DFT results

Calculations on ZrO$_2$ [#137] (under +2.25% shear between [001] and [110]) with DFT-PBEsol yield a calculated E$_{gap}$ of 3.98 eV. As measured, unstrained ZrO2 (tetragonal, P42/nmc) has a band gap of 5.8 eV. Calculations on ZnLuAlTe$_4$ [#82] with AM05 yield a formation energy from the elements of -0.54 eV atom⁻¹. With DFT-PBEsol, we obtain for Zr3Ir2Cu [Cmmm] (-3% uniaxial strain along [001]) an average volume per atom of 17.1 A^3/atom. With DFT-r2SCAN, we obtain for Cu2CdSiSe4 [I-42m] (on the lattice of Cu2CdGeSe4) a ⟨d$_{NN}$⟩ of 2.399 Å and a mean Si-site bond distance (CN = 4) of 2.322 Å. Calculations on CH$_3$Cl [#14] with rVV10 yield an electron effective mass m* of 2.08 m_0. Calculations on Rb$_2$PdH$_6$ [#225] with RPA@r2SCAN yield a formation energy from the elements of -0.22 eV atom⁻¹. Calculations on Pb$_4$CdS$_3$Se$_2$ [#160] (biaxially strained by +1.5% in the (11$\bar{2}$0) plane) with DFT-HSE06 yield an average volume per atom of 26.6 A^3/atom. Calculations on Zn$_3$Se$_2$S [#6] with DD-r2SCANH yield a calculated E$_{gap}$ of 2.99 eV.